Simulation summary

According to DFT-r2SCAN, the (12-32) surface of Mg9Zn3GeSe13 (R3) has a surface energy of 0.52 J/m². According to DFT-PBEsol, Pt4YZn(111) (No. 216) has a surface energy of 1.64 J/m². According to DFT-r2SCAN, the (001) surface of La3NTe3 (Pnma) has a surface energy of 0.32 J/m². According to DFT-r2SCAN, CuIn2Pt2SbZr3(116) (No. 119) has a surface energy of 1.79 J/m². At the DFT-r2SCAN level, the (101) surface of NdCuO3 (Pbcm) shows a surface energy of 1.00 J/m². According to DFT-r2SCAN, Pd3Y4(211) (No. 220) has a surface energy of 1.10 J/m². According to DFT-r2SCAN, Al4CoIr3Y4(10-1) (No. 6) has a surface energy of 1.36 J/m². At the DFT-PBEsol level, PdRaSi(210) (No. 198) shows a surface energy of 0.89 J/m².